{"formula": "Sc2RuPd", "sg": "Fm-3m", "xc": "r2SCAN+SOC", "ΔHf [eV/atom]": -0.82}